Simulation summary

We ran HSE06 on Al2Se5 (I4/m) (-1% biaxial strain in the (001) plane) and found that its computed bandgap energy is 2.40 eV.
We ran r²SCAN on B$_4$Ga$_3$P$_7$ (#119) (at 6 GPa) and found that its atomic volume is 14.4 Å3/atom.
We ran HSE06+D3(BJ) on Al$_2$B (#164) and found that its DOS near E$_F$ (about ±0.2 eV) is 0.304 states/eV per atom and its avg. Fermi velocity v$_F$ is 10.98 10⁵ m/s.
When BiBr$_2$Ca$_4$P (#10) is calculated with WC, the computed bandgap energy is 0.68 eV.
We ran PET-OMat-S+D3(BJ) (machine-learned potential) on B$_2$GaInN$_4$ (#38) (+1.2% uniaxial strain along [010]) and found that its atomic volume is 9.3 Å3/atom.
We ran Stillinger-Weber (force field) on ZnS (R3m) (+4.5% biaxial strain in the (0001) plane) and found that its lowest optical phonon frequency at Γ (imaginary shown as negative) is 62.98 cm-1.
When Ca6Sn2O (Fm-3m) is calculated with r²SCAN (remark: without LO-TO splitting), the top zone-centre optical mode is 327 cm-1.
We ran HSE06 on Cu$_4$MgY (#216) and found that its lowest optical phonon frequency at Γ (imaginary shown as negative) is 117.3 cm-1.
We ran r²SCAN on kesterite Ag$_2$S$_4$SnZn (at 4 GPa) and found that its atomic volume is 21.7 Å3/atom.
When CaPtAsN (P4/nmm) is calculated with r²SCAN, the atomic volume is 17.0 Å3/atom.
We ran PBEsol on Cd$_3$S$_2$Se$_4$Zn$_3$ (#156) (-0.8% uniaxial strain along [1-100]) and found that its lowest optical phonon frequency at Γ (imaginary shown as negative) is 24.45 cm-1.
We ran SevenNet-0+D3(BJ) (machine-learned potential) on Br$_8$HfZr$_3$ (#160) and found that its atomic volume is 25.6 Å3/atom.
We ran PET-OMat-S (machine-learned potential) on Mo2CuAl (P4/mmm) (on the lattice of Ti2CuAl) and found that its lowest optical phonon frequency at Γ (imaginary shown as negative) is 87.45 cm-1.
When NaSSeY (#160) is calculated with r²SCAN, the harmonic mean of the directional hole effective masses is 0.574 m_0.
When ScCo3Al2 (P4/mmm) is calculated with mBEEF (remark: doubtful: it includes the strain energy of another functional's geometry), the formation energy per atom is -0.53 eV atom⁻¹.
When Ge$_2$Ta (#180) is calculated with rev-vdW-DF2, the DOS near E$_F$ (about ±0.2 eV) is 0.377 states/eV per atom.
When HfMgZnZr (#99) is calculated with r²SCAN, the formation energy per atom is -0.12 eV atom⁻¹.
We ran vdW-DF-cx on CrCuNiS$_4$ (#23) and found that its DOS near E$_F$ (about ±0.4 eV) is 0.558 states/eV per atom and its ΔE$_{mix}$ vs. I$\bar{4}$2m Cu$_2$CrS$_4$ and I$\bar{4}$2m Ni$_2$CrS$_4$ is 4.719 meV/atom.
We ran DD-RSH-CAM on AlInSb$_2$ (#160) and found that its computed E$_g$^dir is 0.802 eV.
We ran M06 on Al$_2$CO (#166) (+3% biaxial strain in the (11-20) plane) and found that its computed bandgap energy is 2.26 eV.
We ran r²SCAN+SOC on PtRu$_5$ (#189) and found that its computed bandgap energy is 0.00 eV.
When GeSi7 (Pmm2) (+1% uniaxial strain along [001]) is calculated with PBEsol on HSE06 bands + SOC (remark: doubtful), the electron mobility (directional average, 300 K) is 710.6 cm2/V·s, the electron mobility along the stress direction at room temperature is 1095 cm2/V·s, the mean transverse electron mobility (⊥ to the loading axis, 300 K) is 518.3 cm2/V·s, the hole mobility at room temperature averaged over x, y and z is 1242 cm2/V·s, the μ$_p$ (∥ stress, 300 K) is 1199 cm2/V·s and the μ$_p$ (⊥ stress, avg., 300 K) is 1263 cm2/V·s.
We ran PBEsol on Ge$_2$Pt$_3$Sn (#191) (remark: doubtful) and found that its DOS near E$_F$ (about ±0.2 eV) is 0.632 states/eV per atom.
When Cs3RbCu2AsP (Pm) is calculated with PBEsol, the formation energy per atom is -0.30 eV atom⁻¹.